Mo Σ13(510) GB with co-segregated interstitial S (site 1) and interstitial O (site 2) by LDA (VASP, on a learned potential's structure) -> GB segregation energy E_seg per defect -2.54 eV
Si⁰–Si¹⁺–O migration path for H in the thick Si(001)/SiO2 interface model H (entry 29: Si–Si distance 2.36 Å, Si–O–Si angle 145°) by HSE06 hybrid DFT -> formation energy E_f relative to the atom in bulk crystalline Si -0.06 eV, reaction energy ΔE for the diffusion step -0.130 eV, migration barrier Em 0.89 eV